Calculated properties

* LaAu2Zn4 [P42/mnm]: r²SCAN D(E$_F$) with spin-orbit interaction 0.29 per eV per atom
* C$_2$H$_6$N$_8$O$_3$Pb [P2$_1$/c, No. 14]: r²SCAN+rVV10 elastic stiffness C46 -2.4 GPa